Calculations on Ca2SBr2 (Pnma) with diffusion Monte Carlo on cohesion (with LDA's fixed nodes) yield an E_coh (DMC) of 4.18 eV per atom.
With HSE06, we obtain for LiK3SiO4 (#14) a calculated E_gap of 5.53 eV.
Calculations on CrMgCuTe3 (#186) with r2SCAN+rVV10 (remark: the magnetic order is undecided) yield a maximum local moment m_max of 3.27 μ_B, a magnetization of 0.24 T, a spin polarization ratio at the Fermi energy (absolute value) of 67 % and an E(lowest non-FM order) − E(FM) of 4 meV per magnetic atom.
Calculations on Mn23W6 (#166) (double counting: fixed, bands: pbesol, kelvin: 600) with PBEsol+DMFT at 600 K with a fixed double counting, paramagnetic yield a paramagnetic DMFT band gap of 0.0 eV, a ratio of the DMFT effective mass to the band mass of 2.32, a Sommerfeld constant per formula unit calculated within DMFT of 268.7 mJ/(mol K²), a maximum persistent local magnetic moment along one axis in the paramagnetic state (DMFT) of 1.91 μ_B and a largest single-axis instantaneous local moment from dynamical mean-field theory of 2.75 μ_B.
Calculations on NbCr4Ni3O12 (#1) (start: HSE06) with G0W0 from HSE06 yield a HSE06+G0W0 band gap of 2.18 eV, a minimum spin-conserving direct band gap (HSE06+G0W0) of 2.26 eV, an energy separation between spin-up and spin-down conduction band minima from one-shot GW on HSE06 of 1.31 eV and an exchange splitting of the valence band maximum from G0W0 on top of HSE06 of 0.67 eV.
Calculations on TiSn2O4 (C2/m) with r2SCAN yield an elastic shear modulus of 20 GPa and a Young modulus of 50 GPa.
Calculations on Sc2FeTe4 (#6) with r2SCAN+rVV10 yield a ρ_calc of 5.38 g/cc and a cohesive energy per atom of 4.30 eV per atom.
Calculations on Cr5La5O14 (#15) with r2SCAN+U yield a maximum local moment m_max of 2.68 μ_B and an E(lowest non-FM order) − E(FM) of -169 meV per magnetic atom.